Computed values

r2SCAN+D4 run on P₄O₆S₄ (No. 120) finished: bulk modulus = 9 GPa
r2SCAN run on MnCo2Ga3 (P4/mmm), (110) surface finished: surface energy = 1.5 J/m²